Calculated properties

crystal & space group & system & method & remark & γ$_{surf}$ [J/m2] \\
\hline
MgV$_4$S$_8$(001) & #216 & 9.7 Å thick & DFT (PBEsol) & - & 0.3 \\
Sr$_6$MgAg(100) & #139 & 8.6 Å thick & BLYP & doubtful: it includes the strain energy of another functional's geometry & 0.4 \\